Computed values

Formula  Space group  System  Theory  Remark  Formation energy [eV]
Sr-La-Rh compound Sr$_2$LaRh  Cm, no. 8  neutral interstitial rhodium (Rh$_\text{i}$), relative to the pure elements, supercell of 36 atoms  HSE06 hybrid DFT  doubtful: it includes the strain energy of another functional's geometry  -1.41
Zr$_5$Ge$_2$Sb  Fmmm, no. 69  neutral antimony-on-germanium antisite defect (SbGe), relative to the pure elements, supercell of 32 atoms  PET-MAD-S 1.6 (machine-learned potential)  -  0.49
Nb4C2SiSn  P-6m2  neutral Nb-on-Si antisite, 32-atom cell, from the pure elements  r2SCAN meta-GGA  -  2.88
Ga$_2$Al$_5$As$_7$ (gallium aluminum arsenide)  Imm2, no. 44  neutral interstitial aluminum (Al$_\text{i}$), relative to the pure elements, supercell of 28 atoms  SevenNet-l3i5 (machine-learned potential)  -  2.22
YCu$_4$P$_2$ (yttrium copper phosphide)  P4$_2$/mnm, no. 136  neutral yttrium vacancy defect (VY), relative to the pure elements, supercell of 28 atoms  r2SCAN meta-GGA  -  3.66
AgCuPS$_4$  I-4, no. 82  neutral sulfur-on-silver antisite defect (SAg), relative to the pure elements, supercell of 35 atoms  r2SCAN+D4  doubtful: it includes the strain energy of another functional's geometry  1.44
HgZn4S2Te3  R3m  neutral S vacancy (site 1 of 2), 40-atom cell, from the pure elements  r2SCAN meta-GGA  -  3.88
ScIn$_4$GaN$_6$ (scandium indium gallium nitride)  Cm, no. 8  neutral indium vacancy defect (VIn) (site 1 of 4), relative to the pure elements, supercell of 36 atoms  r2SCAN meta-GGA  -  6.31
Ag-Cu compound Ag$_9$Cu  Pmmm, no. 47  neutral interstitial boron atom (B$_\text{i}$), supercell size: 40 atoms, chemical potential limit: Cu-rich  MACE-MPA-0 (machine-learned potential)  -  1.56
CdHg$_2$S$_2$Se  C2, no. 5  neutral selenium vacancy defect (VSe), relative to the pure elements, supercell of 24 atoms  SCAN+rVV10  doubtful: it includes the strain energy of another functional's geometry  1.18
Zr$_4$ZnO$_2$ (zirconium zinc oxide)  P2$_1$/m, no. 11  neutral zinc vacancy defect (VZn), relative to the pure elements, supercell of 28 atoms  DFT-LDA  doubtful: it includes the strain energy of another functional's geometry  1.92
H-type La2Si2O7  P-1  neutral La vacancy (site 1 of 4), 44-atom cell, from the pure elements  DFT-LDA  doubtful: it includes the strain energy of another functional's geometry  15.71